Pt3Te4Se2 (R3, no. 146); rev-vdW-DF2; energy of formation: -0.37 eV per atom
CsVN2 (Fd-3m, no. 227); HSE; energy of formation: -0.80 eV per atom
Ag2PbSiTe4 (I-42m, no. 121); TM (remark: doubtful: it includes the strain energy of another functional's geometry); energy of formation: 0.00 eV per atom
MnVCo6In4 (C2/m, no. 12); GGA-PBEsol; mean distance from the In site to its 14 nearest neighbours: 2.803 Å
hexagonal close-packed Ti, -2.4% isotropic strain within the (10-10) plane; vdW-DF (remark: without LO-TO splitting); top optical phonon: 211 cm⁻¹
AlGaSb2O8 (P2, no. 3), +0.5% isotropic strain within the (001) plane; GGA-PBEsol (remark: without LO-TO splitting); top optical phonon: 754 cm⁻¹
Mo2CuRh (I4/mmm, no. 139); r²SCAN; density: 10.58 g/cm³; mean distance to the nearest neighbour: 2.621 Å; lattice constant a: 3.707 Å; lattice constant c: 8.188 Å; mean distance from the Cu site to its 12 nearest neighbours: 2.715 Å
CdSnSb2 (I-42d), +2.4% biaxial strain in the (100) plane, other dimensions held; r²SCAN; energy relative to the unstrained cell: 11.15 meV/atom; mean in-plane stress, positive in tension: 2.010 GPa
W6AlSi (Pm-3, no. 200); SevenNet-0 (machine-learned potential); bulk modulus: 304 GPa
V6WGe (Pm-3, no. 200); HSE (remark: without LO-TO splitting); top optical phonon: 309 cm⁻¹
WPtCu (P4/nmm), +2% biaxial strain in the (110) plane, other dimensions held; MACE-MPA-0 (machine-learned potential); lowest optical phonon at the zone centre (negative if imaginary): 35.51 cm⁻¹
TiNbMoGa (P4mm); GGA-PBEsol (remark: without LO-TO splitting); top optical phonon: 276 cm⁻¹
Mg3PtAl3Ge2 (P-62m); GGA-PBEsol; density of states within about 0.2 eV of the Fermi level: 0.200 states/eV per atom; shear modulus (Hill average): 47.08 GPa; Young's modulus (Hill average): 119.3 GPa; elastic constant C11: 149.4 GPa; elastic constant C12: 46.58 GPa; elastic constant C13: 57.93 GPa
Ti2Nb3 (R-3m, no. 166), in the unit cell of Ti2W3; HSE; density of states within about 0.2 eV of the Fermi level: 1.032 states/eV per atom
K2SnH6 (Fm-3m, no. 225); r²SCAN; mean electron mass: 0.40 electron masses
antifluorite Mg2C, -1.5% isotropic strain within the (001) plane; r²SCAN; density: 2.603 g/cm³; mean distance to the nearest neighbour: 2.324 Å; shortest distance from C to its first shell of neighbours: 2.324 Å; longest distance from C to its first shell of neighbours: 2.324 Å; strain normal to the (001) plane: -0.013 % [observed: unstrained Mg2C (cubic, Fm-3m): density = 2.503 g/cm³]
SbTe5 (P2/m, no. 10), +1% isotropic strain within the (001) plane; HSE; computed band gap: 0.00 eV
WAl2 (Cmcm, no. 63); LAK (remark: doubtful: it includes the strain energy of another functional's geometry); energy of formation: -0.14 eV per atom
Cs2N3I (P4/mbm, no. 127); HSE; computed band gap: 5.25 eV
AlGaSe5 (I-4, no. 82); r2SCAN+D3(BJ)-ATM; mean electronic relative permittivity: 8.995; long-wavelength refractive index (mean over directions): 2.999
CaO2 (Immm, no. 71); DSH; computed band gap: 6.35 eV
SnSi4Ge2C (Pm, no. 6), +2% isotropic strain within the (001) plane; optPBE-vdW; computed band gap: 0.00 eV
RbNa2CuO2 (Pnnm); r²SCAN (remark: without LO-TO splitting); top optical phonon: 662 cm⁻¹
Nb3As (Pm-3n, no. 223); MACE-MPA-0 (machine-learned potential); energy of formation: -0.35 eV per atom